Simulation summary

According to vdW-DF-cx, VWNb2O8 (P2/m) has a mean density of states in a window of roughly ±0.4 eV centred on EF of 0.488 states/eV per atom, a spin polarization P close to the Fermi level of 26.03 % and a max. atomic spin moment ms of 1.343 Bohr magnetons. At the DFT-PBE level, ordered Hf0.5Ti0.5Si2 (Amm2) shows a unit-cell parameter a of 3.619 Å, a b of 3.616 Å and a c-axis lattice parameter of 14.11 Å. At the DFT-r2SCAN level, a (001) thin film of In (approximately 11 Å thick, with Sn on the outermost In sites) shows a calculated VBM–CBM gap of 0.00 eV. At the DFT-r2SCAN level, the (001) surface of rock-salt InP (Fm-3m) (8.2 Å film) shows a calculated VBM–CBM gap of 0.00 eV. Measurements on bulk InP (cubic (-43m), F-43m) find a band gap of 1.35 eV. According to DFT (LDA), a sheet of Ti2CTe2 (I4/mmm) (2 layers) has a mean density of states in a window of roughly ±0.2 eV centred on EF of 0.803 states/eV per atom. According to PBE+D3(BJ), a two-dimensional (2D) nanosheet of GeSSe (P3m1) (2-layer slab) has an energy of cleavage of 0.39 J/m^2. According to PBE+D3(BJ), a two-dimensional (2D) nanosheet of Hg2PBr (R3m) (3-layer slab) has a mean density of states in a window of roughly ±0.2 eV centred on EF of 0.118 states/eV per atom. At the PBE+D3(BJ) level, a two-dimensional (2D) nanosheet of VAlTe4 (P2/m) (2-layer slab) shows a mean density of states in a window of roughly ±0.2 eV centred on EF of 0.584 states/eV per atom and a spin polarization P close to the Fermi level of 37.65 %.